Computed values

* ordered Hf0.5Ti0.5MoO5 (space group P-1, triclinic), on the lattice of HfZrMo2O10: hybrid DFT (HSE06) calculated band gap 3.7 eV
* C10H10Br2N2Pd (space group C2/m, monoclinic), -3% biaxial strain in the (100) plane: rVV10 (remark: doubtful) electron effective mass 1.91 electron masses
* Ba3Bi4Sc2 (space group C2/m, monoclinic), -0.75% biaxial strain in the (100) plane: evGW0@r2SCAN (remark: doubtful: the step to a band edge, which was taken from another method's bands, may not hold here) calculated smallest direct gap 1.163 eV
* IrO8Ti2W (space group Cmm2, orthorhombic), +0.75% uniaxial strain along [001]: DFT (LDA) density of states within about 0.4 eV of the Fermi level 0.254 states/eV per atom
* CH5NO2 (space group Pc, monoclinic), at 2 GPa: r2SCAN+D4 calculated band gap 4.8 eV
* IrO2 (space group Pa-3): DFT (r2SCAN) lattice constant a 4.881 Å, density 12.81 g/cm³, mean distance to the nearest neighbour 1.997 Å; vs experiment: IrO2 (tetragonal, P42/mnm): density 11.7 g/cm³ (298 K)
* ordered InAs0.2Sb0.8 (space group Cmmm, orthorhombic): PET-OMAD-S (machine-learned potential) lowest optical phonon at the zone centre (negative if imaginary) -61.81 cm⁻¹
* In3Ga3PSb5 (space group Pmm2), -2.4% biaxial strain in the (001) plane: DFT (r2SCAN) calculated band gap 0.0 eV